Calculated properties

orthorhombic LaSc$_{3}$S$_{6}$ (No. 44) / HSEsol / calculated bandgap 1.87 eV
Cu6SnTeS8 (F-43m) / optB88-vdW / calculated bandgap 0.00 eV
tetragonal GaScAl$_{2}$N$_{4}$ (No. 119) / MACE-MPA-0 (machine-learned potential) / second-order elastic constant C$_{44}$ 181.3 GPa / Poisson's ratio (Voigt–Reuss–Hill average) 0.251 / longitudinal wave velocity of the polycrystalline aggregate 8.928 km/s / polycrystalline shear wave velocity 5.147 km/s / Debye characteristic temperature from elastic data 797.9 K
Mg6SSeTe4 (#156) / HSE / calculated direct gap E$_{g}$,dir 2.668 eV
tetragonal Mn$_{2}$FeSn (No. 123), lattice parameters set to Mn$_{2}$FeGe values / rMS-RPBEl / density of states within about 0.2 eV of the Fermi energy 0.499 states/eV per atom / mean magnitude of the group velocity on the Fermi surface 3.060 10⁵ m/s / spin polarisation near the Fermi level -6.42 % / maximum atom-resolved spin moment 2.135 μB
alpha-silver antimony sulfide (No. 15), C2/c starting geometry / mBJ / calculated bandgap 1.74 eV; vs lab value: band gap 1.7 eV (miargyrite)
tetragonal rutile vanadium dioxide / PBEsol+DMFT / largest persistent d-electron local moment in the paramagnet 0.653 μB / largest unscreened (instantaneous) d-shell local moment 1.572 μB / quasiparticle mass enhancement 1/Z 2.033
tetragonal In$_{2}$ZnSnSe$_{4}$ (No. 121) / GGA-PBEsol / enthalpy of formation -0.36 eV atom⁻¹